Computed values

- Sr2CdGeN (P21/m): DFT (PBEsol) mean first-shell distance ⟨R⟩ for the Cd site 2.163 Å
- PbCdSSe (Cm): DFT (PBEsol) mean first-shell distance ⟨R⟩ for the Cd site 2.753 Å